## amorphous In-Ga-Zn oxide (In:Ga:Zn = 1:3:6), Zn atom (bonded to 4 O; 3.69 Å from the defect) at interstitial H (charge -1; as a hydroxyl; nearest metals Zn at 2.6 Å, Zn at 2.7 Å, Zn at 2.9 Å, Ga at 3.0 Å and In at 3.2 Å)
r²SCAN results
remark: such values missed their lab check; a learned potential made the glass; it may ionize in a larger cell; metals trap two of the electrons, and in HSE06 such forms are almost never as stable as charge +1
C_Q (e²qQ/h) of ⁶⁷Zn: 16.3 MHz
electric-field-gradient (EFG) asymmetry η: 0.36